{"compound": "HfFe₆Ge₄Si₂", "space_group": "No. 191", "method": "PET-OMat-S (machine-learned potential)", "lowest optical phonon frequency at Γ (imaginary shown as negative) [1/cm]": 85.41}
{"compound": "In₂BiAs", "space_group": "No. 115", "method": "PBEsol+D3", "lowest optical phonon frequency at Γ (imaginary shown as negative) [1/cm]": 26.35}
{"compound": "Pb₄CdSe₃Te₂", "space_group": "No. 166", "method": "GFN1-xTB (tight binding)", "lowest optical phonon frequency at Γ (imaginary shown as negative) [1/cm]": 40.13}
{"compound": "SnSSe", "space_group": "No. 186", "method": "DFT-LDA", "lowest optical phonon frequency at Γ (imaginary shown as negative) [1/cm]": 26.41}